{"compound": "chalcopyrite CuBS2", "system": "neutral Cu-site vacancy, vs. pure elements, 32 atoms/cell", "method": "PBE", "remark": "doubtful: it includes the strain energy of another functional's geometry", "energy of formation [eV]": 0.30}
{"compound": "wurtzite magnesium oxide", "system": "neutral H in an interstitial position, supercell size: 36 atoms, chemical potential limit: O-rich", "method": "PBE", "remark": "doubtful: it includes the strain energy of another functional's geometry", "energy of formation [eV]": 2.90}
{"compound": "nickel cobalt sulfide", "space_group": "I41/amd, No. 141", "system": "neutral Ni-site vacancy, vs. pure elements, 28 atoms/cell", "method": "LDA", "remark": "doubtful: it includes the strain energy of another functional's geometry", "energy of formation [eV]": 1.84}
{"compound": "GeSb2Se2Te2", "space_group": "R3m, No. 160", "system": "neutral Li in an interstitial position, vs. pure elements, 28 atoms/cell", "method": "PBE", "remark": "doubtful: it includes the strain energy of another functional's geometry", "energy of formation [eV]": -0.76}